Calculations on gaseous [Y(SMe)3]2 with PBE0-D3(BJ) yield a smallest Y-S interatomic distance, central atom to ligand of 2.534 angstrom, a longest Y-S bond length, centre to ligand of 2.769 angstrom, a q(Y) of the central atom, IAO of 0.94 e, a central-atom Y charge from Bader charge analysis of 1.97 e and a separation of the two central atoms of 3.187 angstrom.